Simulation summary

crystal	space group	case	method	remark	result
Ca2Li2STeF2	P4mm	-	vdW-DF3-opt1	-	modulus of rigidity (Hill average) 30.74 GPa; isotropic Young's modulus in the Voigt–Reuss–Hill (VRH) scheme 77.45 GPa; elastic modulus C11 114.9 GPa; elastic modulus C12 18.41 GPa; elastic modulus C13 33.83 GPa
Sn2W	Fddd	-	SevenNet-0 (machine-learned potential)	-	modulus of rigidity (Hill average) 29.89 GPa; isotropic Young's modulus in the Voigt–Reuss–Hill (VRH) scheme 82.97 GPa; Voigt-Reuss-Hill Poisson ratio ν_VRH 0.388; longitudinal acoustic velocity (polycrystalline average) 3.873 km s⁻¹; S-wave velocity of the polycrystalline material 1.657 km s⁻¹; Debye temperature from elastic constants 200.8 K
La3NiRu2Sn3	P-62m	-	MACE-MPA-0 (machine-learned potential)	doubtful: the cell is unstable against strain in DFT	modulus of rigidity (Hill average) 27.74 GPa; isotropic Young's modulus in the Voigt–Reuss–Hill (VRH) scheme 74.61 GPa; elastic modulus C11 112.1 GPa; elastic modulus C12 62.23 GPa; elastic modulus C13 64.31 GPa; elastic modulus C33 116.9 GPa
BRu6ScTi	P4/nmm	-	SevenNet-0 (machine-learned potential)	-	modulus of rigidity (Hill average) 17.84 GPa; isotropic Young's modulus in the Voigt–Reuss–Hill (VRH) scheme 52.09 GPa; highest phonon frequency at q = 0 for the cell used in the calculation 744.7 cm⁻¹; ΔE vs. F-43m order -39.82 meV atom⁻¹; Voigt-Reuss-Hill Poisson ratio ν_VRH 0.460; longitudinal acoustic velocity (polycrystalline average) 5.113 km s⁻¹
LuTaS4	P2/m	on the lattice of ScTaS4	rVV10	-	modulus of rigidity (Hill average) 28.38 GPa; isotropic Young's modulus in the Voigt–Reuss–Hill (VRH) scheme 71.19 GPa; Voigt-Reuss-Hill Poisson ratio ν_VRH 0.254
Ca2Rh3Ti	R-3m	-	PET-OMat-S (machine-learned potential)	-	modulus of rigidity (Hill average) 36.63 GPa; isotropic Young's modulus in the Voigt–Reuss–Hill (VRH) scheme 97.97 GPa; elastic modulus C11 162.1 GPa; elastic modulus C12 63.40 GPa; elastic modulus C13 68.24 GPa; elastic modulus C33 181.0 GPa
BaPd2Al5	Immm	-	PET-OMat-S (machine-learned potential)	-	modulus of rigidity (Hill average) 38.47 GPa; isotropic Young's modulus in the Voigt–Reuss–Hill (VRH) scheme 96.93 GPa; Voigt-Reuss-Hill Poisson ratio ν_VRH 0.260; longitudinal acoustic velocity (polycrystalline average) 4.875 km s⁻¹; S-wave velocity of the polycrystalline material 2.776 km s⁻¹; Debye temperature from elastic constants 337.5 K
HgIn4P4Se	R3m	-	PET-OMat-S (machine-learned potential)	-	modulus of rigidity (Hill average) 26.39 GPa; isotropic Young's modulus in the Voigt–Reuss–Hill (VRH) scheme 68.19 GPa; elastic modulus C11 95.17 GPa; elastic modulus C12 35.39 GPa; elastic modulus C13 30.81 GPa; elastic modulus C33 108.2 GPa
HLaS	P-6m2	-	MACE-MPA-0 (machine-learned potential)	-	modulus of rigidity (Hill average) 51.09 GPa; isotropic Young's modulus in the Voigt–Reuss–Hill (VRH) scheme 126.0 GPa; elastic modulus C11 153.9 GPa; elastic modulus C12 53.48 GPa; elastic modulus C13 32.10 GPa; elastic modulus C33 165.8 GPa
CuPdTi2	Pm	-	MACE-MPA-0 (machine-learned potential)	-	modulus of rigidity (Hill average) 31.81 GPa; isotropic Young's modulus in the Voigt–Reuss–Hill (VRH) scheme 88.49 GPa; Voigt-Reuss-Hill Poisson ratio ν_VRH 0.391; longitudinal acoustic velocity (polycrystalline average) 4.919 km s⁻¹; S-wave velocity of the polycrystalline material 2.080 km s⁻¹; Debye temperature from elastic constants 283.9 K
SrSi4O9	C2	-	r2SCAN	-	modulus of rigidity (Hill average) 83.78 GPa; isotropic Young's modulus in the Voigt–Reuss–Hill (VRH) scheme 213.5 GPa; Voigt-Reuss-Hill Poisson ratio ν_VRH 0.274; longitudinal acoustic velocity (polycrystalline average) 8.498 km s⁻¹; S-wave velocity of the polycrystalline material 4.739 km s⁻¹
ZnHg6Te7	R3m	-	PET-OMAD-S (machine-learned potential)	-	modulus of rigidity (Hill average) 11.92 GPa; isotropic Young's modulus in the Voigt–Reuss–Hill (VRH) scheme 32.58 GPa; elastic modulus C11 60.86 GPa; elastic modulus C12 32.74 GPa; elastic modulus C13 27.64 GPa; elastic modulus C33 70.05 GPa
InAl5P6	C222	-	PET-MAD-S 1.6+D3(BJ) (machine-learned potential)	-	modulus of rigidity (Hill average) 43.76 GPa; isotropic Young's modulus in the Voigt–Reuss–Hill (VRH) scheme 110.9 GPa; Voigt-Reuss-Hill Poisson ratio ν_VRH 0.267; hardness (Vickers, empirical estimate) 6.608 GPa; longitudinal acoustic velocity (polycrystalline average) 6.924 km s⁻¹; S-wave velocity of the polycrystalline material 3.906 km s⁻¹
cubic Cl6K2Sn	-	-	PBEsol	-	modulus of rigidity (Hill average) 7.78 GPa; isotropic Young's modulus in the Voigt–Reuss–Hill (VRH) scheme 19.97 GPa; elastic modulus C11 22.66 GPa; elastic modulus C12 11.75 GPa; elastic modulus C44 9.86 GPa
Hf2InMn	P4/mmm	-	PET-OMat-S (machine-learned potential)	-	modulus of rigidity (Hill average) 38.60 GPa; isotropic Young's modulus in the Voigt–Reuss–Hill (VRH) scheme 103.6 GPa; elastic modulus C11 215.1 GPa; elastic modulus C12 51.78 GPa; elastic modulus C13 94.41 GPa; elastic modulus C33 109.1 GPa
Cr4Ni3Pd2Pt	P4mm	-	MACE-MPA-0 (machine-learned potential)	not the ground state	modulus of rigidity (Hill average) 84.62 GPa; isotropic Young's modulus in the Voigt–Reuss–Hill (VRH) scheme 215.7 GPa; elastic modulus C11 262.1 GPa; elastic modulus C12 53.90 GPa; elastic modulus C13 134.5 GPa; elastic modulus C33 302.3 GPa